Calculated properties

Sn2SbAs3 (space group Immm), (0 1 1)-oriented surface / DFT-LDA / surface energy γ 0.59 J m-2
Na2PdTeSe (space group Imm2), (013) surface / r2SCAN+rVV10 / surface energy γ 0.44 J m-2
(BF3)(CF4)2(ClO2F) (space group P1), (011) surface / r2SCAN+rVV10 / surface energy γ 0.10 J m-2
PbAuF5 (space group C2/c), (1 1 -1)-oriented surface / r2SCAN+rVV10 / surface energy γ 0.37 J m-2
Cs2GeCl2F2 (space group Pnma), (2 0 1)-oriented surface / r2SCAN+rVV10 (remark: perhaps lowered by a distortion) / surface energy γ 0.16 J m-2
CsRbKSb (space group F-43m), (3 3 1)-oriented surface / r2SCAN+rVV10 (remark: perhaps lowered by a distortion) / surface energy γ 0.34 J m-2
Ca2Mg2Cu6Zn9 (space group R-3m), (10-14) surface / r2SCAN meta-GGA / surface energy γ 1.12 J m-2
La2ZnSnO6 (space group P21/c), (011) surface / r2SCAN meta-GGA / surface energy γ 1.20 J m-2
LaRhC (space group P4_2/mmc), (1 0 2)-oriented surface / r2SCAN meta-GGA / surface energy γ 1.21 J m-2
ZnRh2O4 (space group Fd-3m), (100) surface / r2SCAN meta-GGA (remark: may be polar) / surface energy γ 1.91 J m-2
Cs4Hg3ZnIn2Al2Te12 (space group C2/c), (0 0 1)-oriented surface / r2SCAN meta-GGA / surface energy γ 0.15 J m-2
PZT 50/50 (Pb2ZrTiO6) (space group R3m), (01-15)-oriented surface / r2SCAN meta-GGA / surface energy γ 1.07 J m-2
PrRu4B4 (space group P4_2/n), (1 2 0)-oriented surface / DFT-LDA / surface energy γ 2.57 J m-2
V2CH (space group R-3m), (10-14)-oriented surface / r2SCAN meta-GGA / surface energy γ 2.31 J m-2
Zr5Ti3Tc (space group R3), (22-43) surface / r2SCAN meta-GGA / surface energy γ 1.84 J m-2
Ta2NbB2 (space group Cmmm), (2 1 0)-oriented surface / r2SCAN meta-GGA / surface energy γ 3.60 J m-2
ScSbO4 (space group P2/c), (1 1 -1)-oriented surface / r2SCAN meta-GGA / surface energy γ 1.21 J m-2
Cu2MnSnO4 (space group P2/m), (3 1 -1)-oriented surface / r2SCAN+U / surface energy γ 0.87 J m-2
Li3Hg5Bi (space group P-62m), (21-30) surface / DFT (PBEsol) / surface energy γ 0.55 J m-2
ZnTi3N2 (space group P6_3/mmc), (10-11)-oriented surface / r2SCAN meta-GGA / surface energy γ 1.90 J m-2
KZnInSbAs (space group Pnma), (102) surface / r2SCAN+rVV10 / surface energy γ 0.58 J m-2
ScMoC2 (space group R-3m), (10-14)-oriented surface / r2SCAN meta-GGA / surface energy γ 1.22 J m-2
LiGe (space group P4/mmm), (1 1 0)-oriented surface / r2SCAN meta-GGA / surface energy γ 0.56 J m-2
MgTa2N3 (space group P6_3/mcm), (21-30)-oriented surface / r2SCAN meta-GGA / surface energy γ 2.54 J m-2
Cs2(NO3)Br (space group Pnma), (0 1 1)-oriented surface / r2SCAN+rVV10 / surface energy γ 0.20 J m-2
In4Bi3 (space group P2_1/m), (0 0 1)-oriented surface / r2SCAN+rVV10 / surface energy γ 0.49 J m-2
strontium zinc oxide (SrZnO2) (space group Pnma), (0 1 2)-oriented surface / r2SCAN+rVV10 / surface energy γ 1.30 J m-2
SrFe2O4 (space group Cmc2_1), (0 1 0)-oriented surface / r2SCAN meta-GGA / surface energy γ 1.27 J m-2
lithium orthothiophosphate (Li3PS4) (space group I-42m), (1 1 2)-oriented surface / r2SCAN meta-GGA / surface energy γ 0.42 J m-2
Hf2GeN4 (space group Fd-3m), (1 1 1)-oriented surface / r2SCAN meta-GGA / surface energy γ 1.83 J m-2
V2Ni2Ga2Ge7 (space group Imm2), (0 7 1)-oriented surface, NM calculation / r2SCAN meta-GGA (remark: may be polar) / surface energy γ 1.39 J m-2
Be2InGa3Sn2As8 (space group P2), (0 2 1)-oriented surface / r2SCAN meta-GGA / surface energy γ 0.74 J m-2